DFT results

Within r2SCAN+rVV10, TiO2 in the rutile structure with Al on 2 of the Ti sites and 1 O site left vacant in 8 formula units (lowest arrangement found, (101) film strained 50% of the way to the lattice of MoO2, space group P1) (remark: not checked against measurements; the film keeps a shear from its dopants' order) is found to have an imposed in-plane lattice strain via the basal cell edge (+ = tensile) of 3.47 % and an in-plane epitaxial strain applied through c (positive for tension) of -2.93 %.
TiO2 in the rutile structure with Y on 2 of the Ti sites and 1 O site left vacant in 8 formula units (lowest arrangement found, (101) film clamped to the lattice of IrO2, space group P1) was studied in DFT-LDA (remark: not checked against measurements; the rutile cell is partly reconstructed; the film keeps a shear from its dopants' order), where its imposed in-plane lattice strain via the basal cell edge (+ = tensile) equals -5.45 % and its in-plane epitaxial strain applied through c (positive for tension) equals 1.28 %.